Calculations on a Cl atom (in Cl3Zr; bonded to Zr; one of 3 alike) of reacted ZrCl4 (split into Cl3Zr (on O) and Cl (on Si)) on dried a-SiO2 slab with a free OH coverage of 1.4 nm⁻² and strained Si exposed at the surface (adsorbed at a surface density of 0.69 × 10¹⁴ per cm²) with HSE06 ΔSCF on r2SCAN+rVV10 geometries (remark: not checked against measurements; one small patch, and a learned potential made the glass; the surface is metastable, as it has a lower form; other products may be lower) yield a core-level Cl 2p3/2 binding-energy shift (relative to Cl bonded to Zr in gaseous ZrCl4) of -0.77 eV. With PBEsol, we obtain for polar orthorhombic (Pca21) HfO2 with Ni on 3.12% of the cation sites and compensating vacancies on 1.56% of the O sites (stress-free, one quasi-random Hf31NiO63 cell, single domain, axis 1 the long one and 3 along the polarization as counted from fluorite) (remark: not checked against measurements) an elastic constant C11 of 369 GPa, an elastic constant C22 of 380 GPa, an elastic constant C33 of 380 GPa, an elastic constant C23 of 129 GPa, an elastic constant C13 of 116 GPa and an elastic constant C12 of 145 GPa. Calculations on the Si0.5Ge0.5(100)-(2×1) surface with one H on each dimer atom, after F has replaced 3.3 H per nm² (surface unit cell of 1.23 nm²) with r2SCAN+rVV10 (remark: one random arrangement of the alloy) yield a mean Bader charge (added F bonded to 1 Si) of -0.88 e and a mean F-Si bond length (added F bonded to 1 Si) of 1.609 Å. Calculations on an O vacancy near the interface of amorphous HfO2 on amorphous InGaZnO4 (0.5 Å into the amorphous InGaZnO4 from interface 2, total charge 0, reaction: the O vacancy + H2 → 2 H on its cations) with r2SCAN (remark: one path at one site in one model; the H2 is bound to the site; the start is hardly a minimum; the reactants have a lower arrangement; not checked against measurements) yield a forward barrier of 0.02 eV and a reaction energy (final less initial state) of -0.60 eV.